DFT results

magnesium hafnium sulfide (MgHfS3) (R-3) was studied in r2SCAN+rVV10, where its ΔHf equals -1.73 eV per atom.
Within DFT (r2SCAN), barium platinate (BaPtO3) (Pnma) (temperature: 300) is found to have a lattice thermal conductivity along the most conductive direction at 300 K (BTE, r2SCAN) of 26.24 W/(m·K), an average lattice thermal conductivity κL at 300 K without isotope scattering (Boltzmann transport equation, r2SCAN) of 10.77 W/(m·K), a fractional four-phonon contribution to the inverse lifetime of heat-carrying phonons at 300 K from Boltzmann transport theory at the r2SCAN level of 8.3 %, a phonon mean free path at 50% cumulative lattice thermal conductivity at 300 K (BTE, r2SCAN) of 29.2 nm, a lattice contribution to the thermal conductivity along a at 300 K (Boltzmann transport, r2SCAN functional) of 26.24 W/(m·K) and a component of the lattice thermal conductivity tensor along b at 300 K (DFT-r2SCAN, BTE) of 2.64 W/(m·K).
the Sc-Fe compound Sc3Fe (Cmcm) was studied in DFT (r2SCAN), where its net magnetization equals 0.00 Bohr magnetons per atom.
sulvanite-type copper tantalum telluride (temperature: 600, bands: hse06, carriers: electrons, doping: 19) was studied in r2SCAN's bands fitted to HSE06's (with spin-orbit coupling), where its HSE06+SOC band gap of the bands used equals 1.58 eV.
As measured, Fe5Si3 (P63/mcm) has a formation enthalpy of -244.8 kJ/mol. Within revTPSS, Fe5Si3 (Cmmm) is found to have a ΔHf of -0.52 eV per atom.
Within DFT (r2SCAN), sodium zinc titanium sulfide (Na2ZnTiS4) (I-4) is found to have a theoretical direct band gap of 2.43 eV.
A (010)-oriented surface of delta-lanthanum metaborate was studied in DFT (r2SCAN), where its γ_surf equals 0.85 J m⁻².
SrLa3Mn4Sn4 (P4mm) was studied in DFT (r2SCAN), where its maximum local magnetic moment equals 4.18 μ_B, its saturation magnetization equals 0.00 T, its absolute spin polarisation at the Fermi level equals 0.00 % and its E(lowest non-FM order) − E(FM) equals -87 meV per magnetic atom.